Mg8Pt2Ni (C2/m) was studied in GGA-PBEsol, where its energy of formation equals -0.39 eV per atom.
A 2D slab of Sb$_{2}$S$_{2}$Te (R3m) (1-layer-thick film) was studied in vdW-DF3-opt2, where its energy of formation equals -0.21 eV per atom.